Formula	System	Method	Remark	Harmonic wavenumber of the guest with the glass held still (13th highest mode) [cm-1]	Harmonic wavenumber of the guest with the glass held still (14th highest mode) [cm-1]
low-density SiO2 glass	one CH4 molecule, at the TS, bottleneck of one cell, ring = 9 Si + 9 O, d(bottleneck center–nearest atom) = 2.62 Å in the unperturbed host, guest–host d_min = 2.24 Å for H···O	r2SCAN+rVV10	the glass is a bond-switching model	170	130